| formula | system | functional | remark | surface energy [J/m^2] | experiment |
|---|---|---|---|---|---|
| TiO₂-B(110) slab | film 7.1 angstroms in thickness | RPBE | doubtful: it includes the strain energy of another functional's geometry | 0.38 | TiO2 (rutile, P42/mnm): mean surface energy = 2.2 J/m² (surface enthalpy) |